Calculations on SnSi5 in Imm2 with PBEsol (remark: doubtful: the gap is so narrow that the bands may be inverted) yield an average electron effective mass of 0.26 m_e. With r²SCAN, we obtain for LiMgZrAu in F-43m, #216 an average electron effective mass of 0.45 m_e. With LDA, we obtain for Ir₄SO₃Cl₄ in P3m1, #156 (remark: doubtful: it relaxed to a cell whose proportions differ from the given one's by over 8%) an average electron effective mass of 0.77 m_e. With TASK, we obtain for Ga₃AlP₃N in Amm2, #38 an average electron effective mass of 0.23 m_e. With PBEsol, we obtain for ordered RbBeBr₀.₅Cl₂.₅ in Cm, #8 an average electron effective mass of 0.43 m_e. With BEEF-vdW, we obtain for ordered GaTa₀.₅Nb₀.₅O₄ in Cm, #8 (remark: doubtful) an average electron effective mass of 1.97 m_e. With r²SCAN+SOC, we obtain for ordered Mg₀.₂₅Zn₀.₅Cd₀.₂₅Te in Pm, #6 an average electron effective mass of 0.12 m_e. With vdW-DF2, we obtain for ordered ScBr₂I₀.₅Cl₀.₅ in Cm, #8 (remark: doubtful) an average electron effective mass of 1.74 m_e.